{"formula": "CuBa₂O₂F₂", "sg": "I4/mmm", "xc": "WC", "lowest q = 0 optical phonon frequency ν_opt (minus sign if imaginary) [cm-1]": 87.86}